First-principles data

Crystal & Space group & Theory & Smallest direct bandgap in single-shot GW (G₀W₀) with spin–orbit effects [eV] & Calculated Eg,dir − Eg (G0W0+SOC) [eV] \\
\hline
RbYZnS3 & #63 & G₀W₀@r²SCAN (with r²SCAN's spin-orbit coupling added) & 4.51 & 0.09 \\
AgInTe2 & #115 & G₀W₀@r²SCAN (with r²SCAN's spin-orbit coupling added) & 0.48 & 0.00 \\
olivine-type MgAl2S4 & - & G₀W₀@r²SCAN & 4.85 & 0.01 \\
PbGe(BO3)2 & #148 & G₀W₀@r²SCAN (with r²SCAN's spin-orbit coupling added) & 6.48 & 0.31 \\
orthorhombic perovskite ScAlO3 & - & G₀W₀@r²SCAN & 7.85 & 0.15 \\
PbPtBr6 & #15 & G₀W₀@r²SCAN (with r²SCAN's spin-orbit coupling added) & 2.84 & 0.00 \\
Tl2BaSe2 & #166 & G₀W₀@r²SCAN (with r²SCAN's spin-orbit coupling added) & 2.26 & 0.00 \\
Ag2ZnSnTe4 & I-4 & G₀W₀@r²SCAN (with r²SCAN's spin-orbit coupling added) & 0.69 & 0.00 \\